DFT results

Na3CuO2 [#167], Co_Cu center, 1 in 4 by PBE → theoretical widest band gap in the vicinity of the Fermi level 0.823 eV, theoretical occupied-unoccupied gap 0.823 eV
TaNbC2 [#166], V_Ta^{0} center, 28-atom cell by r²SCAN+SOC → density of electronic states g(E) within roughly 0.4 eV on either side of the Fermi level 0.270 states/eV per atom
ZrTiN2 [R-3m], neutral N vacancy (next to 6 Ti), 32-atom cell by revTPSS → density of electronic states g(E) within roughly 0.4 eV on either side of the Fermi level 0.379 states/eV per atom
B2 NiMn by PET-OMat-S (machine-learned potential) → E_form -0.1 eV atom⁻¹